Calculated properties

Formula & System & Method & Remark & Core-level Ir 4f7/2 binding energy (from the Fermi level, calibrated to one measured line) [eV] & Core-level Ir 4f7/2 binding-energy shift (relative to the substrate's own line) [eV] & Initial-state part of the Ir 4f7/2 shift (relative to the substrate's own line) [eV] & Final-state (screening) part of the Ir 4f7/2 shift (relative to the substrate's own line) [eV] \\
\hline
clean Ir(111) & surface Ir atom (bonded to 9 Ir, and to Cl of the adsorbate; level with the adsorbate-free surface's top heavy atom; one of 5 alike) beside reacted WCl6 (split into Cl5W (on Ir) and Cl (on Ir)), coverage 0.98 per nm² & r2SCAN ΔSCF on r2SCAN+rVV10 geometries & its lab check passed, but had no case like this; other products may be lower & 60.51 & -0.30 & -0.32 & 0.02 \\